Calculations on Ag₃O₄V (space group C2/c) with HSE06 yield a complexity factor of the holes in HSE06 of 2.4, a hole mass in HSE06, in the lightest direction of 0.69 mₑ, a hole mass in HSE06, in the heaviest direction of 2.87 mₑ, a least vertical distance from the holes' band to the next, near its edge, in HSE06 of 0.47 eV, an assured complexity factor of the holes in HSE06 of 2.4 and an assured density-of-states mass of the holes in HSE06 of 2.37 mₑ. With HSE06, we obtain for chalcopyrite AlCuS₂ a complexity factor of the holes in HSE06 of 0.9, a hole mass in HSE06, in the lightest direction of 0.97 mₑ, a hole mass in HSE06, in the heaviest direction of 1.50 mₑ, a least vertical distance from the holes' band to the next, near its edge, in HSE06 of 0.10 eV, an assured complexity factor of the holes in HSE06 of 0.9 and an assured density-of-states mass of the holes in HSE06 of 1.19 mₑ.